First-principles data

| Crystal | Symmetry | Theory | ΔHf [eV/atom] |
|---|---|---|---|
| Ag2Ca6NS | P21/c, monoclinic | r2SCAN+rVV10 | -0.81 |
| N2RuSr2 | I4/mmm, tetragonal | r²SCAN | -0.61 |
| ordered RbCd0.5Zn0.5Cl3 | R-3, rhombohedral | r2SCAN+rVV10 | -1.80 |
| RbAgGa2Cl8 | P-3 | r2SCAN+rVV10 | -1.49 |
| LaEuTe4 | P4mm | r2SCAN+rVV10 | -1.50 |
| C10H12IN3O6S | P21/m, monoclinic | r2SCAN+rVV10 | -0.46 |
| AgBr2SSb | Cmcm, orthorhombic | r2SCAN+rVV10 | -0.46 |
| Rh2PtSn4 | C2/m | r²SCAN | -0.43 |
| Rb2PaNp2Se6 | C2/m | r2SCAN+rVV10 | -1.75 |
| Ta4MoAs4 | I4/m | r²SCAN | -0.58 |
| Mo3B | Cmcm | r²SCAN | -0.18 |
| B4Ni4Zr | P42/nmc, tetragonal | r²SCAN | -0.46 |
| Cu2Pt2Zn7 | Imm2, orthorhombic | r²SCAN | -0.30 |
| NiCu2Zn5 | I4/mmm | r²SCAN | -0.13 |
| Al2LaNi2 | P4/nmm, tetragonal | r²SCAN | -0.52 |
| Cl6NiRhTl | P312, trigonal | r2SCAN+U+rVV10 | -0.96 |